the reaction WH2Cp2(g) + 2 NH3(g) → W(s) + 4 C2H4(g) + 2 HCN(g) was studied in ωB97M(2) with measured sublimation enthalpies (remark: the same calculation in ωB97M-V missed its lab check), where its heat of reaction at 298 K (ΔH) equals 3.76 eV.